DFT results

ZrNi4In [F-43m, no. 216], neutral vacancy on the Ni sublattice (V(Ni)), Ni-rich
functional: r2SCAN
unrelaxed formation energy: 1.64 eV

SrV4O9 [P4/n, no. 85]
functional: r2SCAN+U
formation energy: -2.65 eV per atom